When a Zn atom (bonded to 5 O; to 4 O without the defect; 3.57 Å from the defect) at an O vacancy (charge 0; the missing O was bonded to 1 Ga and 2 Zn; nearest metals Zn at 1.6 Å, Zn at 1.6 Å, Ga at 1.6 Å, Zn at 3.2 Å and Zn at 3.4 Å) in amorphous Ga-Zn oxide (Ga:Zn = 1:5) is calculated with r²SCAN (remark: such values missed their lab check; a learned potential made the glass), the ⁶⁷Zn quadrupole coupling constant (C_Q) is -21.8 MHz and the electric-field-gradient (EFG) asymmetry η is 0.57.